First-principles data

r2SCAN on HSE06 geometries predicts that H_{i}-Ti_{Ga} in monoclinic gallium oxide (charge +1, spin 1/2, on the Ga site with 6 O at a mean 2.00 Å, about C1 symmetry, nucleus: Ga with 4 O at 1.83 to 1.87 Å, 3.42 Å from the atom with the most spin) (remark: the isotropic part lacks core polarization; in a test radical the isotropic part was over 25% off the all-electron value) has a gallium-69 contact hyperfine constant of 27.5 MHz and a Ga-69 dipolar hyperfine constant A_dip (A∥ = A_iso + 2A_dip) of 0.91 MHz.
DD-PBE0 on HSE06 geometries predicts that Hf_{Zr}-Ga_{Zr} in baddeleyite (zirconia) (charge 0, spin 1/2, about C1 symmetry, nucleus: Ga with 6 O at 1.91 to 2.17 Å, part of the defect, 2.17 Å from the atom with the most spin) (remark: a lower, rearranged state exists; the isotropic part lacks core polarization) has a gallium-69 contact hyperfine constant of -40.4 MHz and a Ga-69 dipolar hyperfine constant A_dip (A∥ = A_iso + 2A_dip) of -0.70 MHz.
HSE06 hybrid DFT predicts that the point defect P_{Ga} in gallium phosphide (GaP) (charge -1, spin 1/2, about C3v symmetry, nucleus: Ga with 4 P at 2.35 to 2.37 Å, 3.99 Å from the atom with the most spin, mean of 6 alike) (remark: the isotropic part lacks core polarization) has a gallium-69 contact hyperfine constant of -14.1 MHz and a Ga-69 dipolar hyperfine constant A_dip (A∥ = A_iso + 2A_dip) of 1.13 MHz.
HSE06 hybrid DFT gives Li_{i}-Li_{Ga} in gallium nitride (GaN) (charge 0, spin 1/2, about Cs symmetry, nucleus: Ga with 4 N at 1.94 to 1.95 Å, 4.37 Å from the atom with the most spin, mean of 2 alike) (remark: the isotropic part lacks core polarization) a gallium-69 contact hyperfine constant of -8.65 MHz and a Ga-69 dipolar hyperfine constant A_dip (A∥ = A_iso + 2A_dip) of 0.95 MHz.